Calculated properties

SrCuBi (P63/mmc) | r²SCAN with spin–orbit coupling (remark: The undoped crystal's own electrons and holes change the coefficient by 10 μV/K or more up to 10¹⁹ per cm³ at 300 K, up to 10²⁰ at 600 K and up to 10²⁰ at 900 K, and the second set's often at heavier doping and lower temperature too. Those values, of which some even have their sign reversed, hang on the overlap, and on giving electrons and holes the same relaxation time. r2SCAN can close a real gap) | electrical conductivity per relaxation time σ/τ of the undoped material at 300 K: 6.9 ×10¹⁸ per Ω m s | electrical conductivity per relaxation time σ/τ of the undoped material at 600 K: 10 ×10¹⁸ per Ω m s | electrical conductivity per relaxation time σ/τ of the undoped material at 900 K: 15 ×10¹⁸ per Ω m s
AgBiZnO4 (Imma) | HSE06 with spin–orbit coupling | electrical conductivity per relaxation time σ/τ of the undoped material at 300 K: 0.0041 ×10¹⁸ per Ω m s | electrical conductivity per relaxation time σ/τ of the undoped material at 600 K: 0.38 ×10¹⁸ per Ω m s | electrical conductivity per relaxation time σ/τ of the undoped material at 900 K: 1.9 ×10¹⁸ per Ω m s